Computed values

We ran r2SCAN, harmonic on TcSc2Ge2 in P4/mbm, no. 127 (element: Tc, at: Z) and found that its 1D u_rms(Tc) at 0 K (r2SCAN) is 0.0379 angstrom and its 1D u_rms(Tc) at 298 K (r2SCAN) is 0.083 angstrom.